DFT results

At the DFT (r2SCAN) level, MnCoP2 (Pmc21) shows a Mn-3d N(E_F) per eV per Mn atom of 0.72, a Co-3d N(E_F) per eV per Co atom of 0.59 and a P-3p N(E_F) per eV per P atom of 0.11.